First-principles data

[r2SCAN] S4 V2 W1 (No. 2), (101) surface: E_surf = 0.42 J/m^2
[r2SCAN] AgNiO2 (Cm) (remark: the magnetic order is undecided): magnetic moment = 0.11 Bohr magnetons per atom